Simulation summary

At the vdW-DF-C09 level, B2 PdCu shows a density of states within about 0.4 eV of the Fermi level of 1.058 states/eV per atom. According to r2SCAN+D3(BJ), SnPtSSe3 (P3m1) has a density of states within about 0.4 eV of the Fermi level of 0.060 states/eV per atom. According to DFT-LDA, neutral V_Au (next to 8 Au and 4 Zn) in Au₅Ag₄Zn₄ (#2) (26-atom cell) has a density of states within about 0.4 eV of the Fermi level of 0.305 states/eV per atom. According to SOGGA, InAu₇Ge₂ (#139) has a density of states within about 0.4 eV of the Fermi level of 0.357 states/eV per atom. According to SOGGA, Ga substituting for B in TiCuB (Cmcm) (1 in 10) has a density of states within about 0.4 eV of the Fermi level of 0.342 states/eV per atom. According to DFT (PBEsol), Co substituting for Fe in a sheet of FeNiTe (1 in 8) has a density of states within about 0.4 eV of the Fermi level of 0.765 states/eV per atom, a spin polarisation near the Fermi level of -19.22 %, a net spin moment of the cell of 18.65 μB and a largest spin moment on one atom of 2.410 μB. At the HSE12s level, Cd substituting for Mn in CrMn2Si (Fm-3m) (1 in 16) shows a density of states within about 0.4 eV of the Fermi level of 0.310 states/eV per atom. At the WC level, Ge_Sn in IrSn₂ (#225) (12.5% Ge) shows a density of states within about 0.4 eV of the Fermi level of 0.445 states/eV per atom. At the r2SCAN+rVV10 level, Ba₂TaRuO₆ (#123) shows a density of states within about 0.4 eV of the Fermi level of 0.160 states/eV per atom, a spin polarisation near the Fermi level of -46.28 % and a largest spin moment on one atom of 0.652 μB. At the r2SCAN+D3(BJ)-ATM+SOC level, Sc₄Au₂CuGa (#166) shows a density of states within about 0.4 eV of the Fermi level of 0.662 states/eV per atom. According to r2SCAN meta-GGA, F_O in La₅B₂N₄O₂ (#2) (1 in 4) has a density of states within about 0.4 eV of the Fermi level of 0.259 states/eV per atom. At the HISS level, a neutral Rh-on-Nb antisite (site 5 of 5) in TaNb14Rh (P4/mmm) (32-atom cell) shows a density of states within about 0.4 eV of the Fermi level of 0.846 states/eV per atom. According to r2SCAN+rVV10, a neutral Ta vacancy (site 2 of 5) in Ta5VCN5 (P3m1) (48-atom cell) has a density of states within about 0.4 eV of the Fermi level of 0.268 states/eV per atom. According to SCAN+rVV10, neutral Xeᵢ in Sc₂ZrO (#65) (36-atom cell) has a density of states within about 0.4 eV of the Fermi level of 0.706 states/eV per atom. According to r2SCAN+SOC, Ta_Nb in HfNb₂C₃ (#164) (1 in 8) has a density of states within about 0.4 eV of the Fermi level of 0.287 states/eV per atom. According to HSE12s, neutral Au_Sn (8-fold site) in Ca₃Au₈Sn₃ (#2) (28-atom cell) has a density of states within about 0.4 eV of the Fermi level of 0.322 states/eV per atom. According to HSE12, CaPd₁₂Sn₃ (#123) has a density of states within about 0.4 eV of the Fermi level of 0.227 states/eV per atom. At the rev-vdW-DF2 level, CaInGe (#194) shows a density of states within about 0.4 eV of the Fermi level of 0.215 states/eV per atom, a shear modulus (Hill average) of 23.38 GPa, a Young's modulus (Hill average) of 59.07 GPa, an elastic constant C11 of 79.98 GPa, an elastic constant C12 of 39.55 GPa and an elastic constant C13 of 27.12 GPa. At the r2SCAN meta-GGA level, Ir substituting for Mg in Mg2VO4 (Fd-3m) (1 in 8) shows a density of states within about 0.4 eV of the Fermi level of 0.230 states/eV per atom, a spin polarisation near the Fermi level of 99.99 %, a net spin moment of the cell of 5 μB and a largest spin moment on one atom of 1.202 μB. According to r2SCAN meta-GGA, neutral Ba_Ca (next to 4 Ba, 6 Ca and 2 Sr) in Ba₃Sr₃Ca₈ (#2) (28-atom cell) has a density of states within about 0.4 eV of the Fermi level of 1.284 states/eV per atom. According to HISS, Sn_P (next to 3 Al and 1 Ga) in Ga₅Al₃N₆P₂ (#8) (1 in 4) has a density of states within about 0.4 eV of the Fermi level of 0.024 states/eV per atom. At the DFT (PBEsol) level, neutral Al_Mg in MgAu₂ZnAl (#156) (30-atom cell) shows a density of states within about 0.4 eV of the Fermi level of 0.251 states/eV per atom. According to HISS, La_Ca in CaY₂ZrAs₄ (#10) (1 in 4) has a density of states within about 0.4 eV of the Fermi level of 0.105 states/eV per atom. According to DFT (PBEsol), Ag_Ti in Ti₂InN MAX phase (1 in 16) has a density of states within about 0.4 eV of the Fermi level of 0.488 states/eV per atom. At the r2SCAN meta-GGA level, Li3Ag4Au4 (Cm) shows a density of states within about 0.4 eV of the Fermi level of 0.248 states/eV per atom and an energy of mixing from Li3Au8 and Li3Ag8 in the C2/m structure of -44.39 meV/atom. At the r2SCAN meta-GGA level, Zr_Ti (site 2 of 2) in Ti₂MoAl₅ (#123) (1 in 8) shows a density of states within about 0.4 eV of the Fermi level of 0.616 states/eV per atom. At the MS1 level, Fe3Sn (P63/mmc) shows a density of states within about 0.4 eV of the Fermi level of 0.573 states/eV per atom, a spin polarisation near the Fermi level of -11.04 % and a largest spin moment on one atom of 2.418 μB. In experiments on it, the ordered moment is 2.27 μB (D0_19, for Fe, 77 K). According to r2SCAN+SOC, a neutral C vacancy (site 2 of 2) in Y3MoC3 (Cmcm) (28-atom cell) has a density of states within about 0.4 eV of the Fermi level of 0.527 states/eV per atom. At the r2SCAN+rVV10 level, LaMn₂GeSi (#107) shows a density of states within about 0.4 eV of the Fermi level of 0.719 states/eV per atom, a spin polarisation near the Fermi level of -12.97 % and a largest spin moment on one atom of 3.420 μB. At the BEEF-vdW level, TaTi₄C₅ (#87) shows a density of states within about 0.4 eV of the Fermi level of 0.225 states/eV per atom. At the rVV10 level, Ta substituting for Ti in Ti2NbSn (P4/mmm) (1 in 16) shows a density of states within about 0.4 eV of the Fermi level of 0.859 states/eV per atom. At the DFT (PBEsol) level, Au substituting for Pt in L12 Pt3Sn (Pm-3m) (16.7% Au) shows a density of states within about 0.4 eV of the Fermi level of 0.453 states/eV per atom.